{"compound": "gas-phase Si(SiH3)Cl fragmenting into Si(SiH3) and atomic chlorine", "method": "B2GP-PLYP-D3(BJ)//ωB97X-D3(BJ)", "remark": "not checked against measurements", "bond dissociation energy at 0 K [eV]": 4.26}
{"compound": "amorphous In-Zn oxide (In:Zn = 1:5)", "system": "O atom (bonded to 1 In and 3 Zn; 3.42 Å from the defect) at interstitial H (charge +1; as a hydroxyl; nearest metals Zn at 2.4 Å, Zn at 2.4 Å, Zn at 2.6 Å, Zn at 2.7 Å and Zn at 2.7 Å)", "method": "DFT (r2SCAN)", "remark": "not checked against measurements; a learned potential made the glass; without the cell's charged background, about 0.2 eV higher per unit of positive charge; with the core hole its sign may differ", "initial-state O 1s binding-energy shift (relative to its element's mean in the defect-free film) [eV]": -0.35, "initial-state O 1s binding-energy shift (relative to the same atom without the defect) [eV]": 0.04}
{"compound": "amorphous In-Ga-Zn oxide (In:Ga:Zn = 1:3:2)", "system": "Zn atom (with a share of the trapped electrons; neighbours O at 1.99, 2.08 and 2.16 Å; nearest metal Ga at 2.52 Å; 1.64 Å from the defect) at an O vacancy (charge 0; the missing O was bonded to 1 In, 1 Ga and 1 Zn; nearest metals Ga at 1.4 Å, Zn at 1.6 Å, In at 2.4 Å, Ga at 3.1 Å and In at 3.4 Å)", "method": "LAK on r2SCAN geometries", "remark": "such values missed their lab check; a learned potential made the glass", "quadrupole coupling C_Q of ⁶⁷Zn [MHz]": -20.6, "field-gradient asymmetry η": 0.55}
{"compound": "hydrogen-passivated silicon (001) surface with 2×1 periodicity", "system": "reaction SnH4(g) + H* → SnH3* + H2(g) (exchange with a surface group; the molecule's Sn atom gives one of its own H atoms to the leaving group, and takes the surface's) at a surface Si atom, 2.36 nm² simulation cell", "method": "ωB97M-V//r2SCAN+rVV10 with a CCSD(T) cluster correction", "remark": "not checked against measurements", "adsorption energy before reaction (negative if bound) [eV]": -0.32, "reaction energy (from the separated reactants to the separated products) [eV]": -0.49, "reaction energy (from the separated reactants to the adsorbed products, before desorption) [eV]": -0.53, "desorption energy of the gaseous product [eV]": 0.04}